Compound  Functional  Remark  Eb of the adatom relative to the free atom (negative = bound) [eV]
one adsorbed Nb atom on an Cu(111) substrate  GGA-PBEsol  the same calculation in r2SCAN+rVV10 missed its lab check on metal adatoms  -3.953
one adsorbed S atom on an Ta(100) substrate  GGA-PBEsol  not checked against measurements  -7.621
a single Ti adatom on Mo(211)  r2SCAN+rVV10  this method missed its lab check on metal adatoms; the slab's magnetism may be an artefact  -5.146